SrNiSi3 (I4mm), Ge substituting for Si (5-fold site), 1 in 27 by optB88-vdW → density of states within about 0.4 eV of the Fermi level 0.330 states/eV per atom